{"formula": "ScAlO₃ (scandium aluminum oxide)", "sg": "C2/m, monoclinic", "xc": "DFT (PBEsol)", "average distance from Sc to its 6 nearest neighbors [angstrom]": 2.112}
{"formula": "YScGaAlN4", "sg": "P2/m", "xc": "DFT (PBE)", "average distance from Sc to its 6 nearest neighbors [angstrom]": 2.231, "average distance from Ga to its 6 nearest neighbors [angstrom]": 2.352}
{"formula": "Y2Sc3InAl2N8", "sg": "Pm", "xc": "DFT (PBEsol)", "average distance from Sc to its 6 nearest neighbors [angstrom]": 2.246, "average distance from In to its 6 nearest neighbors [angstrom]": 2.310}
{"formula": "ScYSi₂O₇", "sg": "C2, monoclinic", "xc": "DFT (PBEsol)", "average distance from Sc to its 6 nearest neighbors [angstrom]": 2.114, "average distance from Y to its 6 nearest neighbors [angstrom]": 2.266}
{"formula": "Y₃Sc₂InN₆ (yttrium scandium indium nitride)", "sg": "Cm, monoclinic", "xc": "DFT (PBE)", "average distance from Sc to its 6 nearest neighbors [angstrom]": 2.339, "average distance from Y to its 6 nearest neighbors [angstrom]": 2.393}
{"formula": "Y3ScAl2N6", "sg": "C2", "xc": "DFT (PBE)", "average distance from Sc to its 6 nearest neighbors [angstrom]": 2.288, "average distance from Y to its 6 nearest neighbors [angstrom]": 2.375}
{"formula": "Sc₂GaIn₃N₆ (scandium gallium indium nitride)", "sg": "C2/m, monoclinic", "xc": "DFT (PBEsol)", "average distance from Sc to its 6 nearest neighbors [angstrom]": 2.242, "average distance from Ga to its 6 nearest neighbors [angstrom]": 2.184}
{"formula": "YSc4GaN6", "sg": "C2", "xc": "DFT (PBE)", "average distance from Sc to its 6 nearest neighbors [angstrom]": 2.264}
{"formula": "YScAlN3", "sg": "C2/c", "xc": "DFT (PBE)", "average distance from Sc to its 6 nearest neighbors [angstrom]": 2.275, "average distance from Y to its 6 nearest neighbors [angstrom]": 2.347}
{"formula": "In₂ScAlO₆ (indium scandium aluminum oxide)", "sg": "Cm, monoclinic", "xc": "DFT (PBE)", "average distance from Sc to its 6 nearest neighbors [angstrom]": 2.128, "average distance from Al to its 6 nearest neighbors [angstrom]": 2.018}
{"formula": "Sc₂GaAl₃N₆ (scandium gallium aluminum nitride)", "sg": "C2/m, monoclinic", "xc": "DFT (PBEsol)", "average distance from Sc to its 6 nearest neighbors [angstrom]": 2.182, "average distance from Ga to its 6 nearest neighbors [angstrom]": 2.140}
{"formula": "Al₂Cd₂InScO₈", "sg": "Pm, monoclinic", "xc": "DFT (PBE)", "average distance from Sc to its 6 nearest neighbors [angstrom]": 2.167, "average distance from In to its 6 nearest neighbors [angstrom]": 2.213}
{"formula": "ScVTa2O8", "sg": "Imm2", "xc": "DFT (PBEsol)", "average distance from Sc to its 6 nearest neighbors [angstrom]": 2.083}